## a-SiO<sub>2</sub> (4.1 OH/nm²), MoCl5 adsorbed on a full inhibitor layer of phenol (bound by phenol + OH* → C6H5O* + H2O; 4.1 per nm²), less one molecule per cell,, slab cell with a surface area of 1.45 nm²
HSE06-D3(BJ)//r2SCAN+rVV10 results
remark: not checked against measurements; one patch of a glass that a learned potential made; the slab has a lower form
energy of molecular adsorption, with negative values meaning bound: -0.81 eV

## hydroxylated (0001) surface of wurtzite ZnO with 5.6 bridging OH groups per nm², reaction Ru(EtCp)2 → Ru(EtCp)* + EtCp* (Ru(EtCp)2 = bis(ethylcyclopentadienyl)ruthenium), slab cell with a surface area of 1.08 nm²
optB88-vdW//r2SCAN+rVV10 results
remark: not checked against measurements; the polar slab has an unscreened field
reaction energy to the adsorbed products, relative to the separated reactants: -0.87 eV

## amorphous HfO<sub>2</sub> surface with 6.7 F atoms per nm², reaction MoO2Cl2 → MoO2Cl* + Cl* at a full inhibitor layer of (dimethylamino)trimethylsilane (bound by SiMe3(NMe2) + F* → C2H6N* + SiC3H9F; 2.5 per nm²), 1.19 nm² slab cell, gas phase at 10 Pa
transition-state theory on rev-vdW-DF2//r2SCAN+rVV10 results
remark: not checked against measurements; from a constrained structure, not a true saddle; one patch of a glass that a learned potential made; the product can fall back, so it assumes a further step that takes 1 s; the slab has a lower form; with estimated vibrations
log10 of the net rate per site in s⁻¹ at 250 °C, ignoring competing reactions: -6.2
log10 of the net rate per site in s⁻¹ at 400 °C, ignoring competing reactions: -7.8
log10 of the net rate per site in s⁻¹ at 550 °C, ignoring competing reactions: -8.7

## bare Ru(0001), reaction HfCp2Me2 → C12H15Hf* + H* (by C-H scission; HfCp2Me2 = bis(cyclopentadienyl)dimethylhafnium) at a full inhibitor layer of acetic acid (bound by AcOH → C2H3O2* + ½ H2; 7.6 per nm²), less one molecule per cell,, 1.57 nm² cell, gas at 10 Pa
transition-state theory on optB88-vdW//r2SCAN+rVV10 results
remark: not checked against measurements; a higher saddle may lie on the way; from a constrained structure, not a true saddle; the inhibitors move aside, over an unknown barrier; with estimated vibrations
lg(k/s⁻¹) for the reaction starting from the adsorbed state, 250 °C: -17.1

## pristine W(110), (diisopropylamino)silane adsorbed on a full inhibitor layer of butanethiol (bound by BuSH → C4H9S* + ½ H2; 6.1 per nm²), less one molecule per cell,, 1.48 nm² slab cell, gas phase at 10 Pa
transition-state theory on r2SCAN+rVV10 results
remark: not checked against measurements; the reference layer relaxed to a lower form; with estimated vibrations
log10 θ<sub>mol</sub>,eq (fractional, non-reactive) at 250 °C: -9.7

## pristine Mo(110), reaction C3H10NSi* → CH3* + C2H7NSi* at a full inhibitor layer of hexamethyldisilazane (bound by SiMe3(NHSiMe3) → SiC3H10N* + SiC3H9*; 1.3 per nm²), slab cell with a surface area of 1.54 nm²
rev-vdW-DF2//r2SCAN+rVV10 results
remark: r2SCAN+rVV10 missed its lab check on layers' densities and losses
reaction barrier: 0.86 eV

## pristine Cu(111), reaction Ru(EtCp)2 → C14H17Ru* + H* (by C-H scission; Ru(EtCp)2 = bis(ethylcyclopentadienyl)ruthenium) at a full inhibitor layer of butylsilane (bound by SiH3(nBu) → SiC4H11* + ½ H2; 6.1 per nm²), less one molecule per cell,, 1.48 nm² slab cell, gas phase at 10 Pa
transition-state theory on optB88-vdW//r2SCAN+rVV10 results
remark: not checked against measurements; a product has no bond to the surface, and might desorb; an unconfirmed saddle; assumes that the H is carried off; with estimated vibrations
log10 of the net rate per site in s⁻¹ at 150 °C, ignoring competing reactions: -22.0
log10 of the net rate per site in s⁻¹ at 250 °C, ignoring competing reactions: -17.9
log10 of the net rate per site in s⁻¹ at 350 °C, ignoring competing reactions: -15.1

## TiN(111) surface with 1 ML of F at the lattice positions of the next N layer, reaction MoOCl4 → MoCl4* + O* (in which further bonds part too), slab cell with a surface area of 0.93 nm²
optB88-vdW//r2SCAN+rVV10 results
remark: r2SCAN+rVV10 missed its lab check on barriers; a structure isn't fully relaxed; its electronic state is in doubt; other bonds change too; the path was followed in a higher electronic state; the saddle may be that of another motion
E<sub>TS</sub> − E(separated reactants): -0.55 eV
maximum barrier from a local minimum on the reaction path: 1.19 eV

## pristine Pt(111), reaction C5H14NSi* → CH2* + C4H12NSi* at a full inhibitor layer of (dimethylamino)trimethylsilane (bound by SiMe3(NMe2) → SiC5H14N* + ½ H2; 1.8 per nm²), slab cell with a surface area of 1.67 nm²
rev-vdW-DF2//r2SCAN+rVV10 results
remark: r2SCAN+rVV10 missed its lab check on layers' densities and losses; the products may lie far above their lowest places
reaction energy ΔE, products in the adsorbed state: 0.02 eV

## a-Si<sub>3</sub>N<sub>4</sub> with 4.3 NH<sub>2</sub>/nm² and 4.3 NH/nm², bis(acetylacetonato)dicarbonylruthenium adsorbed, slab cell with a surface area of 2.33 nm²
transition-state theory on HSE06-D3(BJ)//r2SCAN+rVV10 results
remark: not checked against measurements; one patch of a glass that a learned potential made; the slab has a lower form
Arrhenius activation energy E<sub>a</sub>,des for desorption of the intact molecule, T = 250 °C: 1.05 eV
log10 k<sub>des</sub> (k<sub>des</sub> in s⁻¹) for desorption of the intact molecule at 150 °C: 7.1
log10 k<sub>des</sub> (k<sub>des</sub> in s⁻¹) for desorption of the intact molecule at 250 °C: 9.5
log10 k<sub>des</sub> (k<sub>des</sub> in s⁻¹) for desorption of the intact molecule at 350 °C: 11.1
log10 k<sub>des</sub> (k<sub>des</sub> in s⁻¹) for desorption of the intact molecule at 450 °C: 12.2

## pristine Co(0001), reaction C2H3O2* → C2H3O* + O* at a full inhibitor layer of acetic acid (bound by AcOH → C2H3O2* + ½ H2; 6.8 per nm²), slab cell with a surface area of 1.47 nm²
transition-state theory on optB88-vdW//r2SCAN+rVV10 results
remark: r2SCAN+rVV10 missed its lab check on layers' densities and losses; faster ways of decomposing weren't searched; other bonds change too; the product can fall back, so it assumes a further step that takes 1 s; the products may lie far above their lowest places; with estimated vibrations
log10 of the net rate per site in s⁻¹ at 150 °C, ignoring competing reactions: -11.3
log10 of the net rate per site in s⁻¹ at 250 °C, ignoring competing reactions: -9.2
log10 of the net rate per site in s⁻¹ at 350 °C, ignoring competing reactions: -7.7
log10 of the net rate per site in s⁻¹ at 450 °C, ignoring competing reactions: -6.7

## non-crystalline Al<sub>2</sub>O<sub>3</sub> with 7.2 OH nm⁻², on which O-H* + MoOF<sub>4</sub> → O-MoOF<sub>3</sub>* + HF has taken place, reaction MoOF3* + H2 → MoHOF2* + HF, slab cell with a surface area of 1.11 nm²
ωB97M-V//r2SCAN+rVV10 results
remark: not checked against measurements; one patch of a glass that a learned potential made; the slab has a lower form
reaction energy to the adsorbed products, relative to the separated reactants: 1.03 eV
overall reaction energy, separated reactants to separated products: 1.13 eV
by-product desorption energy: 0.11 eV